Computed values

Calculations on a S-vacancy complex (S_C–Vac_C) in diamond (carbon) (charge -1, spin 1/2, about D3d symmetry, nucleus: C with 4 C at 1.54 to 1.56 Å, 3.13 Å from the atom with the most spin, mean of 6 alike) with DD-PBE0 on HSE06 geometries yield an isotropic HFCC for ¹³C of 8.37 MHz, an anisotropic ¹³C HFC A_aniso (A∥ = A_iso + 2A_aniso) of 2.05 MHz and a local spin population from Voronoi analysis of 0.017 electrons.